At the PBEsol+SOC level, a (110)-oriented surface of tetragonal Co$_2$Y$_3$Zn in P4/mmm (film thickness 4.7 Å) shows a calculated band gap of 0.00 eV.